Calculated properties

When a complex of a scandium-for-gallium substitution and a gallium vacancy (Sc_Ga–V_Ga) in gallium nitride (GaN) (spin-polarized, total moment 2 μB at charge state -1 and 1 μB at charge state -2) is calculated with r²SCAN, the mass-weighted displacement ΔQ between charge states -1 and -2 is 1.46 amu^½ Å and the maximum ionic displacement between the -1 and -2 charge states is 0.10 Å.
When a phosphorus-for-nitrogen substitution (P_N) in β-silicon nitride (N site with 3 Si ligands, mean bond length 1.74 Å, net spin moment 0 μB when the charge is 0 and 1 μB when it is -1) is calculated with r²SCAN (remark: one charge is never the lowest (negative U)), the mass-weighted displacement ΔQ between charge states 0 and -1 is 2.34 amu^½ Å and the maximum ionic displacement between the 0 and -1 charge states is 0.26 Å.